DFT results

r²SCAN predicts that AlPV6 (#200) has an unscreened free-carrier plasma energy ħω_p of 3.46 eV, a lowest plasmon energy of 20.07 eV, a total solar absorptance of an opaque surface of 38 %, a T_vis of a 10 nm film of 16 % and a ⟨ε2^inter⟩ (800–2500 nm) of 50.
r²SCAN predicts that Mg2ZrRh4Ga (P4/mmm) has an unscreened free-carrier plasma energy ħω_p of 4.07 eV, a smallest principal value of unscreened ħω_p of 3.97 eV, a lowest plasmon energy of 16.12 eV, a total solar absorptance of an opaque surface of 45 %, a T_vis of a 10 nm film of 23 % and a hyperbolic window width of 0.00 eV.
r²SCAN gives Cu2InPd6 (#12) an unscreened free-carrier plasma energy ħω_p of 4.22 eV, a smallest principal value of unscreened ħω_p of 3.83 eV, a LSPR quality factor −ε′/ε″ (λ = 633 nm) of 0.57, a total solar absorptance of an opaque surface of 32 %, a T_vis of a 10 nm film of 24 % and a hyperbolic window width of 0.00 eV.
r²SCAN predicts that Ir2Ga5 (C2/c) has an unscreened free-carrier plasma energy ħω_p of 2.95 eV, a smallest principal value of unscreened ħω_p of 2.05 eV, a lowest plasmon energy of 17.01 eV, a total solar absorptance of an opaque surface of 49 %, a T_vis of a 10 nm film of 22 % and a hyperbolic window width of 0.06 eV.
r²SCAN gives Rh2CuZn (C2/m) an unscreened free-carrier plasma energy ħω_p of 5.91 eV, a smallest principal value of unscreened ħω_p of 4.35 eV, a lowest plasmon energy of 21.78 eV, a LSPR quality factor −ε′/ε″ (λ = 633 nm) of 0.58, a total solar absorptance of an opaque surface of 29 % and a T_vis of a 10 nm film of 22 %.
r²SCAN predicts that Al4Cu7Zn (#2) has an unscreened free-carrier plasma energy ħω_p of 7.05 eV, a smallest principal value of unscreened ħω_p of 6.63 eV, a lowest plasmon energy of 15.39 eV, a LSPR quality factor −ε′/ε″ (λ = 633 nm) of 0.32, a total solar absorptance of an opaque surface of 30 % and a T_vis of a 10 nm film of 19 %.
r²SCAN gives Al2GaTi (#139) an unscreened free-carrier plasma energy ħω_p of 4.59 eV, a smallest principal value of unscreened ħω_p of 4.21 eV, a lowest plasmon energy of 15.98 eV, a total solar absorptance of an opaque surface of 48 %, a T_vis of a 10 nm film of 15 % and a hyperbolic window width of 0.00 eV.
r²SCAN gives IrRh (#166) an unscreened free-carrier plasma energy ħω_p of 9.90 eV, a smallest principal value of unscreened ħω_p of 9.72 eV, a LSPR quality factor −ε′/ε″ (λ = 633 nm) of 0.76, a total solar absorptance of an opaque surface of 18 %, a T_vis of a 10 nm film of 9 % and a hyperbolic window width of 0.00 eV.